DFT results

1. gaseous HfCl3(NH2)⁻, doublet, anion of: amidotrichlorohafnium: ωB97X-D3(BJ) ZPE 0.748 eV, lowest harmonic wavenumber ν̃_min 52 cm-1, highest ν_harm 3676 cm-1
2. gaseous ZrF4(SMe2), name: (dimethyl sulfide)tetrafluorozirconium: ωB97X-D3(BJ) ZPE 2.353 eV
3. gaseous Cu(CO), name: carbonylcopper: ωB97X-D3(BJ) ZPE 0.160 eV
4. gaseous SnI3, name: tin triiodide: ωB97X-D3(BJ) ZPE 0.051 eV
5. gaseous SnOCl2, name: dichlorooxotin: ωB97X-D3(BJ) ZPE 0.129 eV
6. gaseous LaMe⁺, doublet, cation of: methyllanthanum: ωB97X-D3(BJ) ZPE 0.861 eV, highest ν_harm 3100 cm-1
7. gaseous Ru(CO)⁺, quartet, cation of: carbonylruthenium: ωB97X-D3(BJ) ZPE 0.207 eV
8. gaseous SiH3(CH2SiMe3), name: (trimethylsilylmethyl)silane: ωB97X-D3(BJ) ZPE 4.468 eV
9. gaseous ZrF3(OH)⁺, doublet, cation of: trifluoro(hydroxo)zirconium: ωB97X-D3(BJ) ZPE 0.456 eV, lowest harmonic wavenumber ν̃_min 56 cm-1, highest ν_harm 3628 cm-1
10. gaseous AlH2(NHMe)⁻, doublet, anion of: dihydrido(methylamido)aluminium: ωB97X-D3(BJ) (remark: the ion is at best metastable) ZPE 1.773 eV
11. gaseous SnCp2, name: bis(cyclopentadienyl)tin: ωB97X-D3(BJ) ZPE 4.545 eV
12. gaseous Al2Me6, name: trimethylaluminium dimer: ωB97X-D3(BJ) ZPE 5.921 eV